Compound & Symmetry & System & Method & Remark & Result & expt. \\
\hline
Hf3NbC4 & Cmmm & O substituting for C (next to 4 Hf and 2 Nb), 1 in 16 & SevenNet-l3i5 (machine-learned potential) & - & energy of substitution -3.10 eV & - \\
BaSrPtO3 & C2/m & (100) surface, 19.4 Å film & r²SCAN & - & surface energy per unit area 0.63 J/m² & - \\
TaFeCo4 & F-43m, cubic & - & PBEsol & - & mean density of states in a window of roughly ±0.4 eV centred on EF 1.277 states/eV per atom; spin polarization near EF -53.27 %; maximum atom-resolved spin moment 2.597 μB & - \\
ZrTi5Co4Si6 & Amm2 & - & HSE12s & - & calculated Eg 0.00 eV & - \\
(100)-oriented BaGa surface & I4/mmm, tetragonal & 14.6 Å thick film & v2-sregTM & - & workfunction 3.23 eV & - \\
AuGa & Pnma, orthorhombic & Pt atom occupying an Au lattice site (Pt_Au), 1 out of 16 & HSE06 & - & mean density of states in a window of roughly ±0.4 eV centred on EF 0.216 states/eV per atom & - \\
Cd6SSe2Te3 & Cm, monoclinic & Hg atom occupying a Cd lattice site (Hg_Cd) (site 5 of 6), 1 out of 18 & PBEsol+D3(BJ) & doubtful: it includes the strain energy of another functional's geometry & energy of substitution 0.62 eV & - \\
IrPtTe6 & R-3, rhombohedral & - & OFR2 & doubtful: it includes the strain energy of another functional's geometry & ΔHf -0.23 eV atom⁻¹ & - \\
InScO2 & Ima2 & - & AM05 & - & calculated Eg 1.43 eV & - \\
(10-10)-oriented MoNiAs surface & P-62m, hexagonal & 5.2 Å thick film & r2SCAN+rVV10 & - & mean density of states in a window of roughly ±0.2 eV centred on EF 0.940 states/eV per atom & - \\
scheelite HfGeO4 & - & Re atom occupying a Hf lattice site (Re_Hf), 1 out of 10 & vdW-DF & - & net spin magnetic moment per cell 1 μB; maximum atom-resolved spin moment 0.732 μB & - \\
Sc4RhNi2 & R-3m, rhombohedral & neutral missing Sc atom (v_Sc) (11-fold site), supercell of 28 atoms & HSE06 & - & mean density of states in a window of roughly ±0.4 eV centred on EF 0.511 states/eV per atom & - \\
Ag2TeS & Cmc21 & - & HSE06 & - & mean density of states in a window of roughly ±0.2 eV centred on EF 0.054 states/eV per atom & - \\
Sn2HgBi2 & P-1 & (001) surface, 11.5 Å film & HSE06 & doubtful: it includes the strain energy of another functional's geometry & surface energy per unit area 0.39 J/m² & - \\
LaRhPdSbAs & P4/nmm, tetragonal & - & r²SCAN & - & ΔHf -1.08 eV atom⁻¹ & - \\
Ti2CO & - & slab cut parallel to the (110) plane, t ≈ 8 Å, outermost Ti atoms replaced with Ni & r²SCAN & - & mean density of states in a window of roughly ±0.2 eV centred on EF 0.465 states/eV per atom & - \\
Sc2CF2 & P-3m1 & sheet, 1 layer & LDA & doubtful: it includes the strain energy of another functional's geometry & ΔHf -2.62 eV atom⁻¹ & - \\
ZnAs4 & P21/c & - & r²SCAN & - & calculated Eg 0.00 eV & - \\
(101)-oriented Ru4FeIr4 surface & I4/mmm, tetragonal & 6.8 Å thick film & r²SCAN & - & mean density of states in a window of roughly ±0.2 eV centred on EF 1.124 states/eV per atom; spin polarization near EF 3.69 %; maximum atom-resolved spin moment 3.216 μB & - \\
Rh5PtAl6 & C2/m, monoclinic & Zn atom occupying an Al lattice site (Zn_Al) (next to 6 Al, 1 Pt and 7 Rh), 1 out of 18 & r²SCAN & - & cell length a 4.164 Å; b 12.48 Å; c-axis length 6.188 Å; mean distance between the dopant and its 14 nearest neighbours 2.773 Å; relative variation of the volume per atom -0.100 % & - \\
Zr2TiPdTe8 & Pm, monoclinic & - & optB88-vdW & doubtful: it includes the strain energy of another functional's geometry & ΔHf -0.67 eV atom⁻¹ & - \\
cinnabar-type HgO & - & As atom occupying an O lattice site (As_O), 1 out of 12 & DD-RSH-CAM & - & calculated largest energy gap near the Fermi level 1.698 eV; calculated HOMO-LUMO gap 1.698 eV; net spin magnetic moment per cell 1 μB; maximum atom-resolved spin moment 0.331 μB & undoped HgO (montroydite, Pnma): band gap = 1.9 eV \\
(101)-oriented Rb4SSe surface & P4/mmm, tetragonal & 18.0 Å thick film & r²SCAN & - & valence band maximum below the vacuum level 3.08 eV & - \\
AlGa3P4S12Se4 & P1, triclinic & - & PET-MAD-S 1.6+D3(BJ) (machine-learned potential) & - & bulk modulus K 28 GPa & - \\
cubic perovskite KVF$_3$ & - & Rb replacing K, 1 in 8 & r2SCAN+D3(BJ)-ATM & not the ground state & net spin magnetic moment per cell 24 μB; maximum atom-resolved spin moment 2.410 μB & - \\
Rh3Al & P4/mbm, tetragonal & Co atom occupying a Rh lattice site (Co_Rh) (12-fold site), 1 out of 24 & AM05 & - & mean density of states in a window of roughly ±0.4 eV centred on EF 0.926 states/eV per atom; spin polarization near EF -5.39 %; net spin magnetic moment per cell 1.234 μB; maximum atom-resolved spin moment 1.233 μB & - \\
CaNi2SiAs & I4mm & (100) surface, 4.0 Å film & PBEsol & - & workfunction 4.06 eV & - \\
Hf7TiZn2Ge2C4 & Aem2, orthorhombic & distant pair & MS-PBEl & - & mean density of states in a window of roughly ±0.4 eV centred on EF 0.432 states/eV per atom & - \\
Ti2WCr3 & P4/mmm & - & PBEsol & - & mean density of states in a window of roughly ±0.4 eV centred on EF 1.288 states/eV per atom; spin polarization near EF -7.93 %; maximum atom-resolved spin moment 0.604 μB & - \\
Hf7TiC2N2 & Pmm2 & Zr substituting for Hf (site 4 of 5), 1 in 21 & r²SCAN & - & mean density of states in a window of roughly ±0.4 eV centred on EF 0.455 states/eV per atom & - \\
(110)-oriented MgZnS2 surface & I-42d, tetragonal & 7.8 Å thick film & r²SCAN & - & calculated direct gap Eg,dir 3.508 eV & - \\
(11-20)-oriented FeCo2Ni surface & R3m, rhombohedral & 6.2 Å thick film & EAM (force field) & - & surface energy per unit area 2.09 J/m² & - \\